DFT results

[r2SCAN meta-GGA] amorphous W74Ni26 (at.%) (remark: a learned potential made the glass; this method failed its lab check): κ_total at 300 K = 5.83 W/m·K, electronic thermal conductivity κe at T = 300 K = 5.25 W/m·K, phononic thermal conductivity kph at 300 K = 0.59 W/m·K